Computed values

At the r2SCAN with a full core hole level, an O atom (neighbours Ga at 1.99 Å (which has 5 O), Ga at 2.00 Å (5 O), In at 2.22 Å (5 O), In at 2.27 Å (6 O)) in amorphous InGaZnO₄ with a low mass density of 4.75 g cm⁻³ (quenched sample no. 5, free of defects, convolved with a 1 eV broadening function, energies calibrated on the observed peak of ZnO) (remark: not checked against measurements; a learned potential made the glass) shows a peak cross-section of the O K-edge absorption (1st of 3 peaks) of 1.10 Mb, a peak cross-section of the O K-edge absorption (2nd of 3 peaks) of 0.77 Mb and a peak cross-section of the O K-edge absorption (3rd of 3 peaks) of 0.94 Mb.